formula & space group & system & functional & remark & result \\
\hline
vacancy on the Si site near the interface of HfO$_2$/SiO$_2$ on Si$_{0.75}$Ge$_{0.25}$(001) pseudomorphic to Si & - & 3.1 Å into the Si0.75Ge0.25 from interface 4, the lower (001) face of Si0.75Ge0.25 against SiO2, at a site bonded to 2 Ge + 2 Si & HSE06 & one site in one model & net spin magnetic moment in charge state +1 1 μB; minimum Ge–Ge distance across the vacancy (q = +1) 2.93 Å; maximum Hirshfeld spin moment on a single atom (Si), charge state +1 0.51 μB \\
amorphous Si$_3$N$_4$ bearing fluorine and NH in a rearranged geometry & - & one impact of a neutral 25 eV He atom, incident along the normal, on a line that passes 1.77 Å from H 0.7 Å above the top and 1.30 Å from N at the top, slab at 0 K, at the moment of the greatest force on the projectile & RPBE on r2SCAN geometries & not checked against measurements; one trajectory, not a mean; a learned potential made the glass & system potential energy measured from that of the unperturbed target and the free projectile 14.24 eV \\
baddeleyite (zirconia) & - & As$_{\mathrm{Zr}}$, charge -1, no free-carrier scattering, 1e20 defects/cm³ & HSE06 (partly with r2SCAN force constants) + T-matrix and Boltzmann transport & the same calculation in r2SCAN missed its lab check on dopants that give free carriers; the defect's scattering is probably a little low; the host's anharmonic force constants fit less well than usual & mean phonon scattering rate at 8 THz due solely to defect-induced IFC changes 120 ns⁻¹ \\
4H-silicon carbide & - & Be$_{\mathrm{C}}$, 4H polytype, quasi-cubic (k) C site, charge +4, Be relaxed off the site, like an interstitial beside a vacancy & HSE06 (partly with r2SCAN force constants) + T-matrix & not checked against measurements; the defect's scattering is probably a little low; a charged defect's resonance can depend on the cell's size; from a small supercell, whose images affect the defect strongly & frequency of the lowest phonon-scattering resonance, sharp or broad, determined from scattering phase shifts 4.4 THz \\
monolayer GaSe-type AlS on a polar monolayer of α-In2Se3-type Ga2S3 & - & 1×1 on 1×1 cells, the polar layer strained to fit, the polar layer's dipole away from GaSe-type AlS, which lies on its sixfold side & optB86b-vdW & not checked against measurements & valence band offset (GaSe-type AlS's edge minus the polar layer's) 0.464 eV; valence band edge of GaSe-type AlS relative to the vacuum below the polar layer -4.922 eV; conduction band offset (GaSe-type AlS's edge minus the polar layer's) 0.834 eV; conduction band edge of GaSe-type AlS relative to the vacuum below the polar layer -2.819 eV \\
amorphous mixed oxide of indium, gallium and zinc in the atomic proportions 2:3:1 & - & Zn atom (bonded to 4 O at 1.88 to 2.03 Å), defect-free, quenched sample 7 & HSE06 on r2SCAN geometries & such values missed their lab check; a learned potential made the glass & ⁶⁷Zn quadrupole coupling C_Q (eQV_zz/h) -22.1 MHz \\
a-Ga-Zn-O (cation ratio Ga:Zn = 1:5) & - & Zn atom (bonded to 4 O; 3.61 Å from the defect) (the lower in coupling of 2 such) at an O vacancy holding one H (charge -1; as H on metal; the missing O was bonded to 4 Zn; nearest metals Zn at 1.9 Å, Zn at 2.0 Å, Zn at 2.1 Å, Zn at 2.2 Å and Zn at 3.4 Å) & HSE06 on r2SCAN geometries & such values missed their lab check; a learned potential made the glass; it may ionize in a larger cell; metals trap two of the electrons, and in HSE06 such forms are almost never as stable as charge +1 & ⁶⁷Zn quadrupole coupling C_Q (eQV_zz/h) 18.3 MHz \\
Σ3 (111)[1-10] symmetric tilt grain-boundary diffusion of the substitutional Mn–vacancy pair, vacancy on Rh sites, in CsCl-type RhAl & - & - & RPBE & not checked against measurements; a path might leave an antisite behind & ΔE$_m$ ([1-10]) 2.00 eV; ΔE$_m$ ([11-2]) 2.00 eV; lowest-direction migration energy relative to bulk -1.22 eV; migration barrier in the easiest direction minus the bulk's, plus the segregation energy -1.48 eV \\
an intermediate of the gas-phase ligand exchange RuHF4 + BH3 → RuH2F3 + BH2F & - & quartet, with both the old and the new bonds & ωB97M-V//ωB97X-D3(BJ) & not checked against measurements & enthalpy relative to the separated reactants at 298 K -82.8 kJ/mol \\
polar Pca2₁ HfO$_2$ containing Gd on 6.25% of cation sites together with compensating O-site vacancies on 1.56% of O sites & - & clamped to the polar phase's (001) plane at -3% biaxial strain, in its own lowest orientation, one quasi-random Hf30Gd2O63 cell & r2SCAN+rVV10 & - & cell volume divided by the number of cation sites 33.03 Å3; mean of the two in-plane normal stresses (positive in tension) -5.2 GPa \\
bare Ta(110) surface & - & ordered monolayer of the carboxylic acid C12H25NO2 (R-COOH → RCOO* + ½ H2, R = 11-aminoundecyl), 3.72 molecules per nm², 2 per cell & rev-vdW-DF2 & a carboxylate has bent over, and binds through its carbon too & N$_{gauche}$ in the tails 0 per cell; average number of bonds formed with the substrate 7.5 per molecule; average distance from the adsorbate's O to the surface Ta atoms it is bonded to 2.18 Å; average distance from the adsorbate's C to the surface Ta atoms it is bonded to 2.54 Å \\
wurtzite aluminum nitride & No. 186 & Vac$_{\mathrm{Al}}$-Ga$_{\mathrm{Al}}$, charge -2, spin 1/2, about Cs symmetry, nucleus: Al with 4 N at 1.88 to 1.90 Å, 4.6 Å from the atom with the most spin, mean of 2 alike & PBEsol on HSE06 geometries & the isotropic part lacks core polarization & a$_{iso}$(²⁷Al) -0.42 MHz; ²⁷Al anisotropic hyperfine constant b (A∥ = a + 2b) 1.19 MHz \\
the aqueous cleavage of the Si-O bond of Si(OH)3-OSi(CH3)3 (a cluster model of a silylated oxide or low-k film) by H3PO4 & - & 3 further explicit waters, etchant at 1 mol/L, associative path & LC-ωPBE-D3(BJ)/SMD//B3LYP-D4 & this method missed its lab check; the change with temperature is unreliable & log10 of the reaction rate per bond in 1/s from the Eyring equation at 80 °C with 1 M etchant 0.1; log10 of the reaction rate per bond in 1/s from the Eyring equation at 160 °C with 1 M etchant 0.3 \\
added helium atom in amorphous TaN & - & mean over cells, no tunneling & r2SCAN + harmonic transition-state theory & not checked against measurements; one hop may have a higher saddle; an unconverged hop may be higher; the chain of hops may not join up in DFT; mostly host atoms move at a saddle, so the prefactor is poor; for H in metallic glasses such barriers are mostly above the measured ones; a learned potential made the glass; may be off by several orders of magnitude & log10 diff. coeff. (m²/s) at 25 °C -60.7; log10 diff. coeff. (m²/s) at 100 °C -49.8; log10 diff. coeff. (m²/s) at 400 °C -30.6 \\
beta-Ga2O3 & C2/m & Be on Ga's site next to Zr on Ga's site, charge +1, spin 1/2, on the Ga site with 4 O at a mean 1.84 Å and the Ga site with 6 O at a mean 2.00 Å, about C1 symmetry, nucleus: Ga with 6 O at 1.92 to 2.11 Å, 2.11 Å from the atom with the most spin & HSE06 & the isotropic part lacks core polarization & smallest-magnitude principal value of the ⁶⁹Ga hyperfine tensor -45.0 MHz; ⁶⁹Ga principal hyperfine coupling constant (second largest in magnitude) -45.3 MHz; principal value of A(⁶⁹Ga) with the greatest magnitude -47.6 MHz \\
the aqueous oxidation of the Si-H bond of Si-H on the dimer of a nine-atom cage cut from Si(100) and capped with H (a cluster model of silicon) by H2O2 with NH3 & - & 3 further explicit waters, etchant at 1 mol/L, its parts already together, multistep oxidation & PBE0-D3(BJ)/SMD//B3LYP-D4 & this method missed its lab check; the change with temperature is unreliable & log10 of the reaction rate per bond in 1/s from the Eyring equation at 80 °C with the preassociated etchant complex at 1 M -3.1 \\